Compound & Space group & System & Functional & Remark & Result & expt. \\
\hline
tetragonal Ti3RhZn2 & P4mm & Cd on the Zn site (next to 1 Rh, 9 Ti and 4 Zn), on 1 of 8 sublattice sites & PET-OMat-S (machine-learned potential) & - & substitution energy 0.60 eV & - \\
monoclinic InGa2Se3 & C2/m & - & rev-vdW-DF2 & - & cell volume per atom 26.5 Å^3/atom & - \\
orthorhombic ordered Si0.5Ge0.5O2 & Cmmm & neutral Ge-site vacancy, supercell size: 24 atoms, reference: pure elements & r²SCAN & - & ΔEf 11.61 eV & - \\
Hf4Rh3Zn & I4/mmm & (100) surface, 6.9 Å film & GGA-PBEsol & doubtful: the cells may differ in a second way, such as a distortion that only some of them made, so their differences needn't come from the stated change & surface energy σ 1.70 J m⁻² & - \\
hexagonal Co4FeNi3 & P-6m2 & - & GGA-PBEsol & - & cell volume per atom 10.4 Å^3/atom & - \\
Bi3SbS3Te3 & Cm & P substituting for S (next to 3 Bi), 1 in 9 & rVV10 & - & lattice parameter along the a axis 7.329 Å; lattice parameter b 4.232 Å; length of lattice vector c 19.82 Å; average distance from the impurity site to the 3 nearest atoms 2.781 Å; atomic volume change ΔΩ/Ω0 -0.691 % & - \\
monoclinic Hg6ZnSe3Te4 & Cm & neutral Te-site vacancy (site 1 of 4), simulation box of 42 atoms & DFT-LDA & - & calculated electronic gap between occupied and empty levels 0.000 eV & - \\
triclinic MgPb3TeS2Se & P1 & - & r²SCAN & doubtful: it includes the strain energy of another functional's geometry & mixing energy relative to MgPb3S3Se and MgPb3Te3Se in the Cm structure 37.38 meV atom⁻¹ & - \\
Ag2CdSiS4 & Pmn21 & Pt substituting for Cd, 1 in 4 & GGA-PBEsol & - & substitution energy 2.30 eV & - \\
rhombohedral Au2AgCuIn(11-20) surface & R3m & thickness t = 4.5 Å & PET-MAD-S 1.6 (machine-learned potential) & - & surface energy σ 0.85 J m⁻² & - \\
Sr2FeAlO6 & P4/mmm & - & GGA-PBEsol & - & D(E) averaged from about 0.4 eV below to about 0.4 eV above EF 0.332 states/eV per atom; electron spin polarization in an energy window around EF -8.39 %; largest on-site spin moment 2.362 μB & - \\
tetragonal WCo5Al4(110) surface & P4/mmm & thickness t = 5.9 Å & PET-OMat-S (machine-learned potential) & - & surface energy σ 2.32 J m⁻² & - \\
Zr3S4Se2 & P-3m1 & Br substituting for Se, 1 in 14 & r²SCAN+D3(BJ) & - & substitution energy -0.34 eV & - \\
hexagonal K2HfH6 & P-62m & - & TASK & - & harmonic mean of the directional hole effective masses 2.535 m_0 & - \\
Ta3W2Mo3 & R-3m & Sc substituting for Ta, 1 in 12 & vdW-DF & - & D(E) averaged from about 0.4 eV below to about 0.4 eV above EF 0.645 states/eV per atom & - \\
orthorhombic DySI & Pmmn & - & rVV10 & not the ground state & lattice parameter along the a axis 4.198 Å; lattice parameter b 5.413 Å; length of lattice vector c 8.970 Å; theoretical density 5.237 g/cc; average nearest-neighbour interatomic distance 2.850 Å; average layer spacing d_avg 8.970 Å & DySI (hexagonal): density 5.23 g/cm³ (X-ray density) \\
tetragonal ScRuNiSi2(100) surface & I-4m2 & thickness t = 5.8 Å & r²SCAN & - & surface energy σ 2.24 J m⁻² & - \\
rhombohedral TlFeF6 & R-3 & - & r²SCAN & - & largest on-site spin moment 4.266 μB & - \\
MoN & P3m1 & Br substituting for N, 1 in 18 & GGA-PBEsol & - & D(E) averaged from about 0.4 eV below to about 0.4 eV above EF 0.558 states/eV per atom & - \\
monoclinic Fe3Pt5 & P2/m & Ni on the Fe site (next to 2 Fe and 10 Pt), on 1 of 12 sublattice sites & DFT-LDA & - & D(E) averaged from about 0.4 eV below to about 0.4 eV above EF 0.972 states/eV per atom; electron spin polarization in an energy window around EF 2.19 %; total spin moment per cell 2.454 μB; largest on-site spin moment 3.088 μB & - \\
rhombohedral BeHgZn2S4(11-20) surface & R3m & thickness t = 5.6 Å & HSE & - & calculated E_gap 3.10 eV & - \\
tetragonal Ti4IrRh(101) surface & P4/mmm & thickness t = 8.7 Å & GGA-PBEsol & - & workfunction 3.36 eV & - \\
rhombohedral Hf4ZrC4N & R3m & - & r²SCAN & - & D(E) averaged from about 0.4 eV below to about 0.4 eV above EF 0.141 states/eV per atom & - \\
hexagonal MgYZn & P-62m & - & OFR2 & - & D(E) averaged from about 0.4 eV below to about 0.4 eV above EF 0.719 states/eV per atom & - \\
triclinic La2Co2BC3 & P1 & - & MACE-MPA-0 (machine-learned potential) & - & G_Hill 64.28 GPa; Hill-averaged Young's modulus 169.4 GPa; highest phonon frequency at q = 0 for the cell used in the calculation 1285 cm-1; mixing energy relative to LaCoC2 and LaCoB2 in the Cc structure -21.34 meV atom⁻¹; ν_VRH 0.318; vL (polycrystal) 6.022 km/s & - \\
tetragonal TiW2(110) surface & I4/mmm & thickness t = 11.1 Å & rev-vdW-DF2 & - & workfunction 4.97 eV & - \\
NiAu2In & - & (100) film, about 8 Å thick ({110} on the underlying tetragonal axes), with Sn for the outermost In & GGA-PBEsol & doubtful & D(E) averaged from about 0.2 eV below to about 0.2 eV above EF 0.488 states/eV per atom & - \\
tetragonal BaMg2Sn2(100) surface & P4/nmm & thickness t = 9.7 Å & r²SCAN+rVV10 & - & workfunction 3.56 eV & - \\
trigonal Ga4NP3(11-20) surface & P3m1 & thickness t = 7.4 Å & HSE & - & CBM depth below vacuum 3.60 eV & - \\
rhombohedral ordered InP0.25Sb0.75(11-20) surface & R3m & thickness t = 6.7 Å & HSE & - & ionization potential (IP) 5.09 eV & - \\
KAsSe2 & Cc & - & mBEEF & - & calculated largest gap near EF 1.965 eV; calculated electronic gap between occupied and empty levels 1.965 eV & - \\
Heusler MnFe2Al(110) surface & Fm-3m & thickness t = 4.0 Å & r²SCAN+rVV10 & not the ground state & total magnetic moment per atom 1.95 μB/atom & - \\